| Crystal | Case | Theory | Remark | Result |
|---|---|---|---|---|
| wurtzite AlN with 8.33% Mg and 8.33% Si on the cation sublattice | film orientation (0001), +2% biaxial strain, single quasi-random Al₄₀Mg₄Si₄N₄₈ supercell, mono-domain | LDA | not checked against measurements | elastic constant C11 345 GPa; elastic constant C12 112 GPa; elastic constant C13 110 GPa; elastic constant C33 289 GPa; elastic constant C44 118 GPa |
| La,W-codoped polar orthorhombic Hf₀.₅Zr₀.₅O₂ (Pca2₁) with 12.5% La and 6.25% W on the cation sites | cell and ions relaxed to zero stress, single Hf₁₃Zr₁₃La₄W₂O₆₄ SQS cell, single-domain state, 1 along the long axis, 3 along P measured from the fluorite phase | PBEsol | not checked against measurements | elastic constant C11 272 GPa; elastic constant C22 325 GPa; elastic constant C33 328 GPa; elastic constant C23 127 GPa; elastic constant C13 95 GPa; elastic constant C12 117 GPa |
| polar orthorhombic (Pca21) HfO₂ with Ca on 3.12% of the cation sites and compensating vacancies on 1.56% of the O sites | (111) film, -2% biaxial strain, Hf₃₁CaO₆₃ SQS cell, single domain, axis 1 = long axis, axis 3 ∥ P (fluorite reference) | r2SCAN | not checked against measurements | elastic constant C11 423 GPa; elastic constant C22 415 GPa; elastic constant C33 407 GPa; elastic constant C23 141 GPa; elastic constant C13 135 GPa; elastic constant C12 172 GPa |
| wurtzite Al₀.₆₇Sc₀.₃₃N with 16.7% B on the cation sublattice | zero external stress, random alloy modelled by one Al₂₄Sc₁₆B₈N₄₈ SQS, no domain walls | r2SCAN | not checked against measurements | elastic constant C11 289 GPa; elastic constant C12 150 GPa; elastic constant C13 121 GPa; elastic constant C33 207 GPa; elastic constant C44 96 GPa |
| polar orthorhombic (Pca21) HfO₂ with Mg on 9.38% of the cation sites and compensating vacancies on 4.69% of the O sites | cell and ions relaxed to zero stress, single Hf₂₉Mg₃O₆₁ SQS cell, single-domain state, 1 along the long axis, 3 along P measured from the fluorite phase | r²SCAN+rVV10 | not checked against measurements | elastic constant C11 342 GPa; elastic constant C22 381 GPa; elastic constant C33 381 GPa; elastic constant C23 125 GPa; elastic constant C13 108 GPa; elastic constant C12 138 GPa |
| Zn,O-codoped wurtzite Al₀.₆₇Sc₀.₃₃N with 4.17% of the cation sites occupied by Zn and 4.17% of the anion sites by O | zero external stress, random alloy modelled by one Al₃₀Sc₁₆Zn₂N₄₆O₂ SQS, no domain walls | r²SCAN+rVV10 | not checked against measurements | elastic constant C11 306 GPa; elastic constant C12 155 GPa; elastic constant C13 132 GPa; elastic constant C33 191 GPa; elastic constant C44 102 GPa |
| wurtzite AlN with 16.7% Mg and 16.7% Zr on the cation sublattice | film orientation (0001), -3% biaxial strain, single quasi-random Al₃₂Mg₈Zr₈N₄₈ supercell, mono-domain | PBEsol | not checked against measurements | elastic constant C11 308 GPa; elastic constant C12 155 GPa; elastic constant C13 120 GPa; elastic constant C33 284 GPa; elastic constant C44 70 GPa |
| wurtzite AlN with 4.17% B on the cation sublattice | film orientation (0001), +3% biaxial strain, single quasi-random Al₄₆B₂N₄₈ supercell, mono-domain | LDA | not checked against measurements | elastic constant C11 349 GPa; elastic constant C12 104 GPa; elastic constant C13 113 GPa; elastic constant C33 284 GPa; elastic constant C44 128 GPa |